Computed values

Compound & Case & Theory & Shortest bond from adsorbate Mo to surface Mo [Å] & Shortest bond from adsorbate C to surface Mo [Å] & Shortest bond from adsorbate H to surface Mo [Å] & Shortest bond from adsorbate O to surface Mo [Å] & Longest C-C bond length within the adsorbate [Å] & Longest Mo-O bond length within the adsorbate [Å] \\
\hline
Mo(acac)3 adsorbed on Mo(110) precovered with 8.0 CO per nm² & 1.75 nm² cell, acac: acetylacetonate & rev-vdW-DF2 & 2.77 & 2.27 & 2.12 & 2.02 & 1.50 & 2.17 \\